two-step (AB) thermal ALD of Co on single-crystal Co(0001), A = CoH(PF3)4, B = (CH3)2NNH2, doses: 10 Pa for 2 s then 100 Pa for 10 s, with 5 s purges / a mean-field microkinetic model on optB88-vdW//rev-vdW-DF2 (worse than guessing on published processes) (remark: this model missed its lab check; saturation is unsure, as dense layers rebuild the surface; no growth of Co, with solid C favoured; that may be false, as this functional puts deposition too far uphill) / net growth per cycle (GPC) of Co at 100 °C 0.00 atoms/nm²